According to r2SCAN+rVV10, one Ga atom on a free-standing graphene membrane with a F-terminated nanopore made by removing one six-membered ring, with 6 rim atoms bearing one F each (in its adsorbed configuration) (remark: this method missed its lab check) has a d$_⊥$ from the sheet mid-plane of 2.15 Å. At the r2SCAN+rVV10 level, one V atom on suspended single-layer 1H-WSe$_2$ with two adjacent Se2 double vacancies, each an empty column (activated state for permeation through the membrane) shows a d$_⊥$ from the sheet mid-plane of 0.80 Å, a net Bader charge of V of 0.67 e, a local magnetic moment on the V atom from Hirshfeld partitioning of 0.41 μB, a total spin magnetic moment of 1 μB, a shortest V-W distance of 2.29 Å and a shortest V-Se distance of 2.63 Å. According to r2SCAN+rVV10, one Cs atom on free-standing single-layer 1H-MoS$_2$ with a lone substitutional Nb on one Mo position (activated state for permeation through the membrane) has a d$_⊥$ from the sheet mid-plane of 0.00 Å, a net Bader charge of Cs of 0.56 e, a local magnetic moment on the Cs atom from Hirshfeld partitioning of 0.00 μB, a total spin magnetic moment of 0.0 μB, a shortest Cs-Nb distance of 2.48 Å and a shortest Cs-S distance of 2.74 Å. At the r2SCAN+rVV10 level, Hf adatom on free-standing 1L 1H-MoSe$_2$ with a MoSe6 nanopore (one Mo and all six Se bonded to it absent) (at the site with the largest binding energy) shows a d$_⊥$ from the sheet mid-plane of 0.00 Å, a net Bader charge of Hf of 1.73 e, a local magnetic moment on the Hf atom from Hirshfeld partitioning of 0.01 μB, a total spin magnetic moment of 2 μB, a shortest Hf-Se distance of 2.61 Å and a shortest Hf-Mo distance of 2.94 Å. According to r2SCAN+rVV10, Ta on free-standing 1L h-BN with a V_B under +4% biaxial strain (tensile) (in its adsorbed configuration) (remark: this method missed its lab check) has a d$_⊥$ from the sheet mid-plane of 0.99 Å. According to r2SCAN+rVV10, one Pb atom on free-standing monolayer 1T-SnS2 with two S vacancies, one in each face and as close as they can be (where it lands) (remark: this method missed its lab check) has a d$_⊥$ from the sheet mid-plane of 2.49 Å. According to r2SCAN+rVV10, one Ga atom on suspended single-layer 1H-MoTe$_2$ containing one Mo vacancy (activated state for permeation through the membrane) (remark: the highest hop lies on one face, not in the crossing) has a d$_⊥$ from the sheet mid-plane of 3.94 Å, a net Bader charge of Ga of 0.48 e, a local magnetic moment on the Ga atom from Hirshfeld partitioning of 0.07 μB, a total spin magnetic moment of 5 μB, a shortest Ga-Te distance of 2.85 Å and a sheet deformation energy of 0.24 eV.